According to r2SCAN+rVV10, Sr₃Pb₅O₈ (No. 8) (remark: doubtful: the cell and its end members may not have kept one structure) has an excess enthalpy over a mechanical mixture of Pbcm PbO and Pbcm SrO of 37.15 meV per atom.